{"compound": "La2Ru12P7", "space_group": "P-6", "method": "r²SCAN", "Ru–P nearest-neighbor distance [Å]": 2.21, "La–P nearest-neighbor distance [Å]": 3.00}
{"compound": "rhombohedral Ti6CTe", "space_group": "R-3m", "method": "r²SCAN", "ħω_p (intraband, unscreened) [eV]": 2.59, "smallest principal Drude plasma energy ħω_p [eV]": 2.38, "position of the lowest plasmon resonance [eV]": 17.93, "opaque-surface solar absorptance α_sol [%]": 44, "T_lum (film thickness 10 nm) [%]": 17, "spectral width of the indefinite-permittivity range [eV]": 0.00}
{"compound": "Cr2Pu5S12", "space_group": "C2/m", "method": "r²SCAN", "ΔHf [eV atom⁻¹]": -1.7}
{"compound": "orthorhombic calcium yttrium copper sulfide CaYCuS3", "space_group": "Pnma", "method": "r²SCAN", "44 component of the elastic stiffness tensor in Voigt notation [GPa]": 35.4, "55 component of the elastic stiffness tensor in Voigt notation [GPa]": 22.6, "66 component of the elastic stiffness tensor in Voigt notation [GPa]": 35.3}